## InCuF4 (No. 65)
PBE results
largest spin moment on one atom: 0.148 μB

## MnPbCl6 (No. 51)
optB88-vdW results
largest spin moment on one atom: 3.845 μB

## CuH4CoO4 (No. 2), +1.6% uniaxial deformation along [100]
rVV10 results
largest spin moment on one atom: 2.540 μB
energy relative to the unstrained cell: 0.411 meV/atom
uniaxial stress, positive in tension: 1.058 GPa

## CaNiCr3O8 (R-3m)
PBE+U results
largest spin moment on one atom: 2.170 μB